Simulation summary

V substituting for Zr in a sheet of TiZrNTe2 (1 in 7) was studied in PET-OMAD-S (machine-learned potential), where its substitution energy equals 1.53 eV.